Computed values

According to HSEsol, neutral Sn on the Zr site (Sn(Zr)) in ZrSnSe4 [P-3m1] (24 atoms per supercell) has a calculated gap between the highest occupied and lowest unoccupied levels of 0.066 eV. According to DFT-PBEsol, a neutral Ge interstitial (Ge(i)) in ordered Ge0.75Si0.25 [R3m] (28 atoms per supercell) has a calculated gap between the highest occupied and lowest unoccupied levels of 0.000 eV. At the HSE03 level, Sb incorporated on the Se sublattice (Sb(Se)) in CdHgSeTe [R3m] (1 out of 7) shows a calculated gap between the highest occupied and lowest unoccupied levels of 0.000 eV and a highest spin moment of any atom of 0.287 μB. According to DFT (LDA), P incorporated on the Ge sublattice (P(Ge)) in ordered Si0.5Ge0.5 [P3m1] (1 out of 18) has a calculated gap between the highest occupied and lowest unoccupied levels of 0.000 eV. At the DFT (LDA) level, a neutral Se-on-Sb antisite (next to 3 Se and 3 Te) in BiSb3Se3Te3 [P1] (30-atom cell) shows a calculated gap between the highest occupied and lowest unoccupied levels of 0.000 eV. According to AM05, cubic SnTe (remark: doubtful: the k-points may have missed a band edge, or a crossing of bands) has a calculated gap between the highest occupied and lowest unoccupied levels of 0.127 eV. According to DFT-r2SCAN, Co substituting for Al in ScAlO3 [R3c] (25% Co) has a calculated gap between the highest occupied and lowest unoccupied levels of 2.269 eV. At the DFT-PBE level, a neutral Cu interstitial (Cu(i)) in delafossite CuInO2 [R-3m] (-2% biaxial strain in the (0001) plane, 28-atom supercell) shows a calculated gap between the highest occupied and lowest unoccupied levels of 0.000 eV. According to DFT-PBEsol, the neutral Hf vacancy (V(Hf)) (site 1 of 3) in ordered Hf0.75Zr0.25O2 [P1] (36 atoms per supercell) has a calculated gap between the highest occupied and lowest unoccupied levels of 0.000 eV. According to DFT-PBE, a neutral Ge interstitial (Ge(i)) in SnSi6Ge7 [Cm] (42 atoms per supercell) has a calculated gap between the highest occupied and lowest unoccupied levels of 0.000 eV. At the DFT-HSE06 level, Na3BiO4 [P2/c] shows a calculated gap between the highest occupied and lowest unoccupied levels of 2.545 eV. According to GFN1-xTB (tight binding), the neutral Si vacancy (V(Si)) (site 3 of 5) in ordered Sn0.125Si0.875 [Cmm2] (24 atoms per supercell) has a calculated gap between the highest occupied and lowest unoccupied levels of 0.000 eV.